First-principles data

isolated Au_ad on Ta(110) (biaxial tension, ε = 1.5%) | r2SCAN+rVV10 (remark: not checked against measurements) | ΔE_hop, easy direction 0.414 eV